the gas-phase dissociative ionization e⁻ + SbFCl2 → SbFCl + Cl⁺ + 2 e⁻
functional: B2GP-PLYP-D3(BJ)//ωB97X-D3(BJ)
remark: not checked against measurements
thermochemical threshold at 0 K: 16.32 eV

appearance of Br⁺ from gaseous WClBr under electron impact (co-products: WCl + 2 e⁻)
functional: CCSD(T)//ωB97X-D3(BJ)
remark: not checked against measurements; a ground state's spin is unsure
thermochemical threshold at 0 K: 15.54 eV

polar dissociation of an isolated AlF₂(NH₂) molecule to AlF₂⁺ and NH₂⁻ by electron impact
functional: r²SCAN-D4//ωB97X-D3(BJ)
remark: not checked against measurements
thermochemical threshold at 0 K: 12.62 eV

appearance of F⁺ from gaseous NbOF under electron impact (co-products: NbO + 2 e⁻)
functional: B2GP-PLYP-D3(BJ)//ωB97X-D3(BJ)
remark: not checked against measurements
thermochemical threshold at 0 K: 23.16 eV

gas-phase ion-pair formation e⁻ + SiCl3(dmp) → SiCl2(dmp)⁺ + Cl⁻ + e⁻, dmp: 3-dimethylaminopropyl
functional: r²SCAN-D4//ωB97X-D3(BJ)
remark: not checked against measurements
thermochemical threshold at 0 K: 5.52 eV

gas-phase ion-pair dissociation e⁻ + POBr → PBr⁺ + O⁻ + e⁻
functional: ωB97M-V//ωB97X-D3(BJ)
remark: not checked against measurements
thermochemical threshold at 0 K: 13.93 eV

gas-phase dissociative ionization e⁻ + c-C3F6 → C3F5 (SMILES F[C]1C(F)(F)C1(F)F) + F⁺ + 2 e⁻, parent molecule: hexafluorocyclopropane
functional: ωB97M-V//ωB97X-D3(BJ)
thermochemical threshold at 0 K: 22.44 eV

loss of a neutral Ta atom on electron ionization of gaseous Ta(OH) to leave OH⁺ and 2 free electrons
functional: r²SCAN-D4//ωB97X-D3(BJ)
remark: not checked against measurements; includes a large, rough spin-orbit shift; an atom's spin-orbit lowering may be too small
thermochemical threshold at 0 K: 17.75 eV

gas-phase ion-pair formation e⁻ + WEtCl5 → WEtCl4⁺ + Cl⁻ + e⁻
functional: B2GP-PLYP-D3(BJ)//ωB97X-D3(BJ)
remark: not checked against measurements
thermochemical threshold at 0 K: 6.47 eV

e + MgH(NH₂) → H + Mg(NH₂)+ + 2e (dissociative ionization, gas phase)
functional: CCSD(T)//ωB97X-D3(BJ)
remark: not checked against measurements
thermochemical threshold at 0 K: 10.07 eV

gas-phase ion-pair dissociation e⁻ + CHFCl → CFCl⁺ + H⁻ + e⁻
functional: r²SCAN-D4//ωB97X-D3(BJ)
remark: not checked against measurements
thermochemical threshold at 0 K: 12.55 eV

the gas-phase dissociative electron attachment e⁻ + SnMe(OMe)3 → SnMe(OMe)2⁻ + OCH3
functional: ωB97M-V//ωB97X-D3(BJ)
remark: not checked against measurements
thermochemical threshold at 0 K: 0.80 eV

gas-phase ion-pair formation e⁻ + Te(tBu)F → TeF⁻ + tBu⁺ + e⁻
functional: r²SCAN-D4//ωB97X-D3(BJ)
remark: not checked against measurements
thermochemical threshold at 0 K: 6.60 eV

the gas-phase dissociative ionization e⁻ + Mo(NtBu)(OH) → Mo(NtBu) + OH⁺ + 2 e⁻
functional: PBE0-D3(BJ)//ωB97X-D3(BJ)
remark: not checked against measurements; a ground state's spin is unsure
thermochemical threshold at 0 K: 18.16 eV

gas-phase dissociative ionization e⁻ + GeHMe3 → GeMe3 + H⁺ + 2 e⁻
functional: ωB97M-V//ωB97X-D3(BJ)
remark: not checked against measurements
thermochemical threshold at 0 K: 17.06 eV

gas-phase dissociative electron attachment e⁻ + tmeda → (CH3)2NCH2CH2 + NMe2⁻, parent molecule: tetramethylethylenediamine
functional: B2GP-PLYP-D3(BJ)//ωB97X-D3(BJ)
remark: not checked against measurements
thermochemical threshold at 0 K: 2.73 eV

gas-phase ion-pair formation e⁻ + SiHEt → SiEt⁺ + H⁻ + e⁻
functional: CCSD(T)//ωB97X-D3(BJ)
remark: not checked against measurements
thermochemical threshold at 0 K: 9.29 eV

dissociative ionization of gaseous HfCl₃(O₂CH) by electron impact to give HfCl₃, rearranged O₂CH⁺ and 2 outgoing electrons
functional: B2GP-PLYP-D3(BJ)//ωB97X-D3(BJ)
remark: not checked against measurements
thermochemical threshold at 0 K: 13.19 eV

gas-phase dissociative electron attachment e⁻ + IrCp(CO)(py) → Ir(CO)(py)⁻ + Cp, py: pyridine
functional: PBE0-D3(BJ)//ωB97X-D3(BJ)
remark: not checked against measurements; a ground state's spin is unsure
thermochemical threshold at 0 K: 2.18 eV

the gas-phase ion-pair formation e⁻ + PFBr2 → PBr2⁺ + F⁻ + e⁻
functional: B2GP-PLYP-D3(BJ)//ωB97X-D3(BJ)
remark: not checked against measurements
thermochemical threshold at 0 K: 9.84 eV

gas-phase dissociative ionization e⁻ + YCl3(NCMe) → YCl3⁺ + MeCN + 2 e⁻, NCMe: acetonitrile
functional: ωB97M-V//ωB97X-D3(BJ)
remark: not checked against measurements
thermochemical threshold at 0 K: 11.94 eV

appearance of Cl⁺ from gaseous NClBr₂ under electron impact (co-products: NBr₂ + 2 e⁻)
functional: r²SCAN-D4//ωB97X-D3(BJ)
remark: not checked against measurements
thermochemical threshold at 0 K: 14.46 eV

appearance of F⁺ from gaseous SnF₄(OH₂) under electron impact (co-products: SnF₃(OH₂) + 2 e⁻)
functional: B2GP-PLYP-D3(BJ)//ωB97X-D3(BJ)
remark: not checked against measurements
thermochemical threshold at 0 K: 22.05 eV

gas-phase dissociative electron attachment e⁻ + InMe(OEt) → InMe⁻ + OEt
functional: CCSD(T)//ωB97X-D3(BJ)
remark: not checked against measurements; a structure keeps a stray imaginary mode
thermochemical threshold at 0 K: 1.71 eV